## Cu2HgSiSeS3 [Cm]
derived from AMSET without the carriers' screening of phonons (r2SCAN's bands fitted to HSE06's, with spin-orbit coupling), and from the phonons' Boltzmann equation (r2SCAN) results
peak figure of merit with electrons at 600 K for the lattice scaled from 300 K: 0.353

## La3Ge2Cl(010) slab [Immm]
r²SCAN results
surface energy: 0.65 J/m²

## Y4InSe3 [R-3m], spin-orbit: if heavy
r²SCAN results
resistivity at 300 K of a square wire 8 nm wide in r2SCAN, with any correction for spin-orbit coupling: 86.1 μΩ cm

## Ta2Nb2C3(101) slab [C2/m]
r²SCAN results
work function: 3.78 eV

## BaCuO2 [Cmcm]
r2SCAN+U results
magnetic moment: 0.00 μB per atom

## LiGeSbTe3 [P3m1]
strained cells' levels (r2SCAN, without spin-orbit coupling) results
electrons' deformation potential: 2.5 eV

## PrPd4Ag [P4/mmm]
r²SCAN results
shear modulus: 44 GPa
Young's modulus: 119 GPa

## LiMg3Ga3 [Cmcm]
r²SCAN results
formation energy: -0.17 eV per atom

## LaMoO3 [Pnma], temperature: 300
r2SCAN+U results
share of the heat-carrying phonons' scattering that is by four-phonon collisions at 300 K by the Boltzmann equation in r2SCAN+U: 7.6 %
free path beyond which half of the heat is carried at 300 K by the Boltzmann equation in r2SCAN+U: 46.2 nm

## BaLaAlO4 [P212121]
r2SCAN+rVV10 results
formation energy: -3.47 eV per atom

## ZrAl4C4 [P-3m1]
r²SCAN results
shear modulus: 130 GPa
Young's modulus: 316 GPa

## Ti3ZnO [Cmcm]
r²SCAN results
shear modulus: 98 GPa
Young's modulus: 243 GPa

## Zr4GeTe3 [Pm-3m]
r²SCAN results
formation energy: -0.65 eV per atom

## chalcopyrite InGaP2 [I-42d]
HSE06+D3 results
calculated band gap: 2.22 eV
measured: InGaP2 (phase not stated): band gap = 1.83 eV (p-type layer in tandem cell)

## BaCaCoN2 [C2/m]
HSE results
calculated least direct gap: 1.62 eV

## EuBr2 [Fm-3m]
HSE results
calculated least direct gap: 3.58 eV
calculated band gap with spin-orbit coupling: 3.30 eV

## Co3Al2Si [P4/mmm]
r²SCAN results
shear modulus: 115 GPa
Young's modulus: 290 GPa

## SrLaSn6 [R-3m]
r²SCAN results
magnetic moment: 0.00 μB per atom

## H-phase Ti2AlN, spin-orbit: if heavy
r²SCAN results
phonon-limited resistivity at 300 K along the best direction in r2SCAN, with any correction for spin-orbit coupling: 15.90 μΩ cm
ratio of the highest to the lowest resistivity by direction in r2SCAN, with any correction for spin-orbit coupling: 1.51
phonon-limited resistivity at 77 K by Ziman's formula: 0.95 μΩ cm
rise of the phonon-limited resistivity with temperature at 300 K in r2SCAN, with any correction for spin-orbit coupling: 0.456 % per K
Drude lifetime of the electrons at 300 K in r2SCAN, with any correction for spin-orbit coupling: 17.6 fs
plasma energy in r2SCAN, with any correction for spin-orbit coupling: 3.94 eV

## ScMoO4 [Pbcn]
r2SCAN0 results
remark: the magnetic order is undecided
largest atomic moment: 0.51 μB
magnetisation: 0.00 T
lead of parallel spins over the best other order: -1 meV per magnetic atom

## MgHf2N3(130) slab [Immm]
r²SCAN results
work function: 1.92 eV

## HfZr5C5 [C2/m]
r²SCAN results
density: 7.41 g/cm³
energy above competing phases: 51 meV/atom
cohesive energy: 7.56 eV/atom
states at Fermi level: 0.32 per eV per atom

## Cd2SbTe [P-6m2]
r2SCAN+rVV10 results
formation energy: -0.10 eV per atom

## Sc3PtCu2 [P-3m1]
GGA-PBEsol results
shear modulus: 44 GPa
Young's modulus: 118 GPa